rock-salt ZrS (Fm-3m) by HSE06 => N(E) within ~0.2 eV of EF 0.535 states/eV per atom, avg. Fermi velocity vF 9.167 10⁵ m/s